First-principles data

sodium tungsten oxide Na₆WO₆ [No. 148], temp. 300 K | r2SCAN | ω at 50% κ_ph accumulation: 64 cm⁻¹ | ω at 90% κ_ph accumulation: 209 cm⁻¹
Cu₆WSiS₈ [No. 186], temp. 600 K | r2SCAN | ω at 50% κ_ph accumulation: 34 cm⁻¹ | ω at 90% κ_ph accumulation: 52 cm⁻¹